monoclinic ZnCd₂C₃N₆ [#12], pressurized to 16 GPa by DFT-HSE06 → softest optical mode frequency at q = 0 (negative if unstable) 78.32 cm-1
rhombohedral Nb₂Mn₃Ge [#166] by DFT-PBEsol → softest optical mode frequency at q = 0 (negative if unstable) 130.7 cm-1
Be3ZnSeTe3 [R3m] by PET-OMAD-S (machine-learned potential) → softest optical mode frequency at q = 0 (negative if unstable) 42.39 cm-1
trigonal Ti₂NiAl₃ [#156] by DFT-r2SCAN → softest optical mode frequency at q = 0 (negative if unstable) 61.57 cm-1
ZnTe [P6422], +0.75% uniaxial strain along [0001] by DFT-HSE06 → softest optical mode frequency at q = 0 (negative if unstable) 50.88 cm-1
Cs4BeAs2 [R-3m] by DFT-HSE06 → softest optical mode frequency at q = 0 (negative if unstable) 31.55 cm-1
cubic TaFeCoSi [#216] by DFT-r2SCAN → softest optical mode frequency at q = 0 (negative if unstable) 204.4 cm-1
rhombohedral Ga₆BAs₇ [#160] by DFT-PBEsol → softest optical mode frequency at q = 0 (negative if unstable) 35.83 cm-1